First-principles data

transition-state theory on optB88-vdW//r2SCAN+rVV10 gives the reaction O-H* + Hf(NMe2)4 → O-Hf(NMe2)3* + HNMe2 (Hf(NMe2)4 = tetrakis(dimethylamido)hafnium) at a full inhibitor layer of hexanethiol (bound by HexSH + OH* → C6H13S* + H2O; 4.2 per nm²), less one molecule per cell, on amorphous HfO2 with 6.7 OH per 100 Å² of surface (1.19 nm² supercell, gas pressure 10 Pa) (remark: not checked against measurements; from a constrained structure, not a true saddle; one patch of a glass that a learned potential made; the separated products may be too high; the top may be a constrained point on the way into the layer; with estimated vibrations) a log10 of the net rate per site in s⁻¹ at 150 °C, ignoring competing reactions of -9.8 and a log10 of the net rate per site in s⁻¹ at 250 °C, ignoring competing reactions of -9.0.